DFT results

| crystal | space group | case | functional | result |
|---|---|---|---|---|
| diamond cubic Si | - | (111) face, d_slab = 9.4 Å, hydrogen termination | PBEsol | ionisation energy 4.78 eV |
| TiPtSe3Te | Cm | 2D sheet, 1L nanosheet | PBE+D3(BJ) | ΔHf -0.53 eV atom⁻¹ |
| ordered In0.5Ga0.5Sb | P3m1 | - | SevenNet-l3i5 (machine-learned potential) | ΔHf -0.11 eV atom⁻¹ |
| BaCuGaP2 | I-4m2 | (100) surface, 5.9 Å film | PBE | near-Fermi-level density of states (DOS, window half-width ≈ 0.2 eV) 0.285 states/eV per atom |